Computed values

When the reaction O-H* + Mo(NtBu)2(NMe2)2 → O-Mo(NtBu)2(NMe2)* + HNMe2 (first ligand exchange) on monoclinic HfO2(-111) ALD starting surface with 2.3 terminal hydroxyls and 2.3 bridging hydroxyls (OH) per nm² (lateral cell area of 1.31 nm²) is calculated with r2SCAN+rVV10 (remark: this method missed its lab check on barriers; no saddle was found; the barrier from the intact adsorbed state is unknown; the path ends above the lowest product, and the step's own rise may be far lower), the energetic span of the reaction path, desorption included (largest rise from any state to a later one) is 0.92 eV.